Simulation summary

α-cristobalite SiO2(101) with single silanols (one OH per surface Si) at 4.9 per nm², reaction O-Zr(NMe2)3* + O → O-Zr(NMe2)2(NMeCH2)* + OH (hydrogen abstraction by a radical; following O-H* + Zr(NMe2)4 → O-Zr(NMe2)3* + HNMe2; the grafted Zr is bonded to one O and one OH of the surface), surface cell area 1.63 nm² by rev-vdW-DF2//r2SCAN+rVV10 (remark: not checked against measurements; other bonds change too; the starting surface has a lower form) -> reaction energy (from the separated reactants to the separated products) -1.30 eV
wurtzite GaN in P63mc, Si on Ga's site, charge +1 by HSE06 (partly with r2SCAN force constants) + T-matrix (remark: not checked against measurements; the defect's scattering is probably a little low; a charged defect's resonance can depend on the cell's size) -> lowest resonant phonon-scattering frequency (sharp or broad, from the scattering phase shifts) 7.5 THz
β-gallium(III) oxide in C2/m, complex of Li on the Ga site and Al on the Ga site, charge 0, spin 1, on the Ga site with 4 O at a mean 1.84 Å and the Ga site with 6 O at a mean 2.00 Å, about C1 symmetry, nucleus: Al with 6 O at 1.88 to 1.99 Å, part of the defect, 3.65 Å from the atom with the most spin by HSE06 (remark: the isotropic part lacks core polarization) -> isotropic ²⁷Al hyperfine coupling a -9.75 MHz, axial ²⁷Al hyperfine coupling b (A∥ = a + 2b) 0.55 MHz
In-Ga-Zn oxide (amorphous, 3:1:1 metal atomic ratio), In atom (bonded to 5 O at 2.07 to 2.57 Å), quenched sample no. 7, free of defects by HSE06 on r2SCAN geometries (remark: such values missed their lab check, which had only other elements; a learned potential made the glass) -> quadrupole coupling C_Q of ¹¹⁵In 230 MHz
monoclinic hafnia in P21/c, complex of an interstitial Cu atom and Al on the Hf site, charge +3, spin 1/2, about C1 symmetry, nucleus: Hf with 7 O at 2.01 to 2.31 Å, 2.14 Å from the atom with the most spin by PBEsol on HSE06 geometries (remark: the isotropic part lacks core polarization) -> isotropic ¹⁷⁷Hf hyperfine coupling a -15.1 MHz, axial ¹⁷⁷Hf hyperfine coupling b (A∥ = a + 2b) -0.65 MHz
thermal ALD of Mo on Mo(111) from MoO2Cl2, then Si2H6, doses: 10 Pa for 2 s then 100 Pa for 10 s, with 5 s purges by a mean-field microkinetic model on rev-vdW-DF2 (worse than guessing on published processes) (remark: this model missed its lab check; some by-products' volatility is assumed; a real surface may go on oxidising; no growth of Mo, with solid SiO2 favoured; that may be false, as this functional puts deposition too far uphill) -> net Mo growth per cycle (100 °C) 0.00 atoms/nm², net Mo growth per cycle (200 °C) 0.00 atoms/nm², net Mo growth per cycle (400 °C) 0.00 atoms/nm²
one excess Be atom in methyl-terminated silicate glass (SiCOH) having 2 methyl groups per 3 Si atoms, for q = +2, averaged over cells with only the lowest-energy site of each counted by r2SCAN (remark: this method missed its lab check; the glass is a bond-switching model) -> distance from Be to its nearest atom 1.64 Å
reduced-density amorphous InGaZnO4 (ρ = 5.53 g cm⁻³), H atom (neighbours Zn at 1.82 Å (which has 3 O), In at 1.85 Å (4 O); nearest O at 2.33 and 2.58 Å) at an O vacancy holding one H (charge 0; as H on metal; the missing O was bonded to 2 In and 1 Ga; nearest metals In at 1.7 Å, In at 2.1 Å, Ga at 2.9 Å, Zn at 3.0 Å and Ga at 3.1 Å) by HSE06 on r2SCAN geometries (remark: a learned potential made the glass; it may ionize in a larger cell; this form is never the stable one in HSE06) -> net s spin on the atom (in its PAW sphere) 0.040 electrons